## orthorhombic CO (Pnma), under an applied pressure of 0.5 GPa
r²SCAN+D3(BJ) results
mean atomic volume: 18.0 Å³/atom

## Ba2AgCd4Al3 (P-4m2)
PBEsol results
mean atomic volume: 25.1 Å³/atom